bare (0001) facet of β-phase Si3N4, band of the symmetric C-H stretch of CH3 bonded to N (3 modes per cell) at the reacting site after the step Hf(NEtMe)4 → Hf(NEtMe)3* + NEtMe*, lateral cell size 1.5 nm² | r²SCAN+rVV10 (remark: the product may have lower forms) | mean length of the stretching bonds: 1.098 Å | Cartesian force constant between the bond's two atoms (along the bond): 28.3 eV/Å²
SO2 adsorbed on α-cristobalite SiO2(101) with 2.4 –OSi(CH3)3 and 2.4 –OH per nm², undissociated, 0.61 molecules/nm² | r²SCAN+rVV10 (remark: distant slab atoms move, so it may depend on the cell's size; one of several forms of this termination; at best metastable, as a reacted form is lower in r2SCAN+rVV10) | deformation energy of the surface: 0.13 eV | deformation energy of the adsorbate: 0.01 eV | interaction energy of the deformed adsorbate and surface: -0.69 eV | nonlocal dispersion term of the adsorption energy: -0.26 eV | zero-point energy change on adsorption: 0.04 eV | highest harmonic wavenumber of the adsorbate: 1330 cm-1
second intermediate in the aqueous cleavage of the B-O bond of B(OH)2-OSi(OH)3 (a cluster model of borosilicate glass) by water (helped by H3PO4), 3 further explicit waters, etchant at 1 mol/L, associative path; at this point: adduct | B3LYP-D4/C-PCM | B-O distance (bond to the leaving group): 1.603 Å
CH3O* → HCHO* + H* on the Mo/N-terminated β-Mo2N(001) surface | RPBE//rev-vdW-DF2 (remark: not checked against measurements) | reaction energy (each species adsorbed separately): 0.05 eV
amorphous In-Ga-Zn-O (In:Ga:Zn = 3:2:1), Zn atom (bonded to 4 O; 3.34 Å from the defect) at an O vacancy (charge 0; the missing O was bonded to 3 In and 1 Ga; nearest metals In at 1.4 Å, Ga at 2.1 Å, In at 2.3 Å, In at 2.6 Å and Zn at 3.3 Å) | HSE06 on r²SCAN geometries (remark: such values missed their lab check; a learned potential made the glass; it may ionize in a larger cell) | quadrupole coupling C_Q of ⁶⁷Zn: 24.4 MHz
am-InGaZnO4, Ga atom (bonded to 5 O at 1.83 to 2.06 Å), defect-free, melt-quenched sample 3 | HSE06 on r²SCAN geometries (remark: such values missed their lab check; a learned potential made the glass) | quadrupole coupling C_Q of ⁷¹Ga: -22.1 MHz
gaseous Ta(NEt2)3, name: tris(diethylamido)tantalum | r²SCAN-D4//ωB97X-D3(BJ) (remark: not checked against measurements) | vertical ionization energy: 4.61 eV | adiabatic ionization energy: 4.42 eV
clean (111) facet of Pt, inhibitor layer of butylphosphonic acid (bound by BuPO3H2 → PC4H10O3* + ½ H2), 1.67 nm² supercell, coverage of 0.6 molecules/nm² | r²SCAN+rVV10 | work function: 4.94 eV
process e⁻ + SnO(OH) → SnO⁻ + OH (DEA, gas phase) | ωB97M-V//ωB97X-D3(BJ) (remark: not checked against measurements) | thermochemical threshold energy at 0 K: 1.36 eV
MoO2F2* dissociation to MoOF2* + O* at the (110) surface of molybdenum | harmonic transition-state theory on r²SCAN+rVV10//rev-vdW-DF2 (remark: the same calculation in rev-vdW-DF2 missed its lab check on barriers; it probably has a faster way to split) | log10 of the forward rate constant in s⁻¹ (200 °C): 10.8 | log10 of the forward rate constant in s⁻¹ (300 °C): 11.2 | log10 of the forward rate constant in s⁻¹ (400 °C): 11.4 | log10 of the backward rate constant in s⁻¹ (300 °C, per site at unit coverages): 7.0 | log10 of the reaction probability per collision from the gas (300 °C): 0.0
short-circuited CoAl(110)/wurtzite AlN(0001)/CoAl(110) capacitor, t_FE = 8 cation layers, CoAl (CsCl type) strained to match the FE, single domain, abrupt metal/FE interfaces | LDA on r²SCAN+rVV10 geometries (remark: not checked against measurements) | out-of-plane electric field in the film (negative if it opposes the polarization): 2.5 MV/cm
YF3(010), reaction Y* + F* + CH3OH(g) → Y(OCH3)* + HF(g) at a top Y atom (originally bonded to 8 F), lateral cell area of 1.66 nm² | HSE06-D3(BJ)//r²SCAN+rVV10 (remark: not checked against measurements) | reaction energy of the ligand's uptake: 0.47 eV
single gas-phase pair of neutral H and Ni atoms, zero of energy at infinitely separated atoms, lowest electronic state obtained | scalar-relativistic Hartree-Fock (remark: not checked against measurements) | interaction energy (0.6 Å apart): 32.31 eV | interaction energy (0.7 Å apart): 18.66 eV | interaction energy (0.8 Å apart): 11.04 eV | interaction energy (0.9 Å apart): 6.516 eV | interaction energy (1 Å apart): 3.757 eV | interaction energy (1.1 Å apart): 1.931 eV
Mg at the Σ7 (21-30)[0001] symmetric tilt grain boundary in hcp Ru, 1.64 solute atoms per nm² | GGA-PBEsol (remark: the same calculation in r2SCAN missed its lab check) | segregation energy from its most stable site in bulk Ru (negative if bound) (most stable site): -1.71 eV
wurtzite ZnO with 8.33% Li and 8.33% Ga on the cation sublattice, zero pressure, one Zn40Li4Ga4O48 SQS | r²SCAN+rVV10 (remark: not checked against measurements) | longitudinal sound speed along c at open circuit: 6.22 km/s
Al(CH3)3_ads → Al(CH3)2_ads + CH3_ads on CuAl2(001) (θ phase, Al termination, 21.9 preadsorbed Cu/nm²), simulation cell of 1.46 nm² in the surface plane | optB88-vdW//rev-vdW-DF2 (remark: the same calculation in rev-vdW-DF2 missed its lab check on clean surfaces' barriers; the surface itself rearranges; the layer rearranges into a lower form than its reference; an adsorbed state may be short-lived; the layer has a lower arrangement that the search missed; the barrier may be too high, as the path starts above the reactants' lowest state; counts from the reactant's rearranged layer; the top may be too high, as its layer is in a higher form than the reactant's; the layer is metastable; the top lies below the separated reactants or products) | activation barrier from the adsorbed reactant: 0.60 eV